Computed values

scandium germanide (ScGe) (space group Pnma, #62) / DFT-PBEsol / intrinsic resistivity at 300 K 20.8 μΩ cm
sodium barium lanthanum bromide (NaBaLaBr6) (space group P3, #143) / hybrid DFT (HSE06) (remark: without LO-TO splitting) / ω_max(Γ) 140 cm^-1